formula & space group & case & method & result & measured \\
\hline
tetragonal BaIrSbF & No. 123 & - & r2SCAN & enthalpy of formation -1.93 eV/atom & - \\
LaAuO & P4/nmm & - & PBE & density 9.27 g cm⁻³; energy relative to the most stable decomposition products -19 meV/atom; cohesion energy 5.69 eV/atom & - \\
monoclinic Mn₂Cr₃S₆ (manganese chromium sulfide) & No. 12 & - & r2SCAN & net spin moment 1.79 Bohr magnetons per atom & - \\
monoclinic Ra₂MgCl₆ (radium magnesium chloride) & No. 14 & - & r2SCAN+rVV10 & density 4.46 g cm⁻³; energy relative to the most stable decomposition products 5 meV/atom; cohesion energy 4.17 eV/atom & - \\
scheelite-type BaWO4 & I41/a & - & r2SCAN+rVV10 & density 6.45 g cm⁻³; energy relative to the most stable decomposition products -67 meV/atom; cohesion energy 6.57 eV/atom & density = 6.4 g/cm³ (tetragonal) \\
trigonal Li₃Ni₄Ge₂ (lithium nickel germanide) & No. 164 & - & r2SCAN & computed energy band gap 0.00 eV & - \\
CuTiO3 & Cc & - & r2SCANh & computed energy band gap 2.38 eV & - \\
rhombohedral PbMn₂O₃(CO₃) & No. 146 & - & r2SCAN+rVV10 & density 6.03 g cm⁻³; energy relative to the most stable decomposition products 93 meV/atom; cohesion energy 5.22 eV/atom & - \\
tetragonal Cu-Be compound Cu₂Be & No. 140 & - & r2SCAN & bulk modulus B0 150 GPa & - \\
NiF3 & R-3 & start: HSE06 & spin-polarised G0W0 from HSE06 & energy of the lowest unoccupied d state relative to the CBM (G0W0 on HSE06) 0.00 eV & - \\
orthorhombic Eu(OH)₂·H₂O & No. 26 & - & PBE & density 4.39 g cm⁻³; energy relative to the most stable decomposition products 8 meV/atom; cohesion energy 4.04 eV/atom; DOS at the Fermi level 0.21 per eV per atom & Eu(OH)2(H2O) (phase not stated): density = 4.67 g/cm³ \\
CaAg & P63/mmc & - & r2SCAN & net spin moment 0.00 Bohr magnetons per atom & - \\
cubic CrSb₃ (chromium antimonide) & No. 204 & - & r2SCAN+rVV10 & volume 26.7 Å³ per atom & - \\
hexagonal NaCoGeO₄ & No. 174 & - & r2SCAN & net spin moment 0.00 Bohr magnetons per atom & - \\
orthorhombic KAuS₂ (potassium gold sulfide) & No. 55 & - & r2SCAN & net spin moment 0.00 Bohr magnetons per atom & - \\
monoclinic Rb₈Pd₃Sb₈ (rubidium palladium antimonide) & No. 12 & spin polarisation off & r2SCAN+rVV10 & density 4.76 g cm⁻³; cohesion energy 2.76 eV/atom; DOS at the Fermi level 0.104 per eV per atom & - \\